| crystal | system | method | remark | result |
|---|---|---|---|---|
| clean RuAl(110) | surface Ru atom (bonded to H, 6 Al and 4 Ru, and to As of the adsorbate; 0.1 Å above the adsorbate-free surface's top heavy atom; one of 2 alike) beside reacted AsH3 (split into AsH (on Al and Ru) and 2 × H (on Ru)), areal coverage of 1.00 per square nanometer | r²SCAN ΔSCF on r²SCAN+rVV10 geometries | its lab check passed, but had no case like this; its calibration, in a metal, may not carry over; other products may be lower | Ru 3d5/2 binding energy (referenced to the Fermi level, calibrated to one measured line) 279.02 eV |
| bare Ru(0001) | surface Ru atom (bonded to 9 Ru, and to F of the adsorbate; level with the adsorbate-free surface's top heavy atom; one of 6 alike) beside reacted XeF2 (split into Xe (on Ru) and 2 × F (on Ru)), coverage 0.99 per nm² | r²SCAN ΔSCF on r²SCAN+rVV10 geometries | its lab check passed, but had no case like this; other products may be lower | Ru 3d5/2 binding energy (referenced to the Fermi level, calibrated to one measured line) 279.70 eV; Ru 3d5/2 relative binding energy (substrate line set to zero) -0.29 eV; initial-state contribution to the Ru 3d5/2 core-level shift relative to the substrate peak -0.20 eV; final-state term of ΔEB(Ru 3d5/2) relative to the substrate peak -0.09 eV |